1. MoSTe (R3m): LDA (remark: without LO-TO splitting) highest zone-center phonon 416 cm-1
2. alpha-SnO (P4/nmm), -1.5% biaxial strain in the (001) plane: LDA (remark: without LO-TO splitting) highest zone-center phonon 497 cm-1
3. NbTaTiLaO8 (P2): MACE-MPA-0 (machine-learned potential) (remark: without LO-TO splitting) highest zone-center phonon 710 cm-1
4. AgNaClBr (R3m), -1.5% (0001) biaxial strain: PBEsol (remark: without LO-TO splitting) highest zone-center phonon 175 cm-1